First-principles data

- SrTiO3 (strontium titanate) (P4mm): r²SCAN ρ_calc 5.10 g/cm^3; vs expt.: SrTiO3 (Pm-3m): density = 5.13 g/cm³ (synthetic)
- La3S6Sn (Cmc2_1): r2SCAN+rVV10 ρ_calc 4.56 g/cm^3
- Cu2Pt(NH3)2(CN)6 (P-3m1): r2SCAN+rVV10 ρ_calc 2.88 g/cm^3
- MoO9Sn2Sr3 (C2/m): r2SCAN+U ρ_calc 6.17 g/cm^3
- Ag2Zn5Ga (I4mm): r²SCAN ρ_calc 8.31 g/cm^3
- Ba2InSn3Zn4 (P-4m2): r²SCAN ρ_calc 6.58 g/cm^3
- ZrSb (Cmcm): r²SCAN ρ_calc 7.44 g/cm^3
- AuCuLaSn2 (P4/nmm): r²SCAN ρ_calc 9.28 g/cm^3